First-principles data

At the HISS level, an O vacancy near the interface of HfO2 on Ge(001) (0.4 Å into the amorphous HfO2 from interface 1, the upper (001) face of Ge against HfO2) (remark: one site in one model; one charge is only metastable; a nearby site is lower; a lower state of another sort isn't counted; includes a wider rearrangement of the stack; a lower structure may be missing; a broken-symmetry spin state; the same calculation in HSE06 missed its lab check) shows a (+2/0) charge transition level above the Ge VBM of -0.06 eV. At the TASK level, H interstitial near the SiO2–Ge(001) interface (1.0 Å inside a-SiO2 from interface 2, coordinated by 1 O (q = +1) or 1 Ge (q = -1)) (remark: one site in one model; a metastable level in HSE06; its rebonding leaves an atom further out short of a bond; the H stays a proton, with its electrons on the stack's own atoms; its depth differs with its charge; the same calculation in HSE06 missed its lab check) shows a (0/-1) charge transition level above the Ge VBM of 0.16 eV. At the TASK level, a Ge dangling bond (backed by two Ge and one O) with Sb in place of the Ge near the interface of GeO2 on Ge(001) (0.8 Å into the Ge from interface 1) (remark: one site in one model; one charge is only metastable; the same calculation in HSE06 missed its lab check) shows a (+1/0) charge transition level above the Ge VBM of -1.48 eV.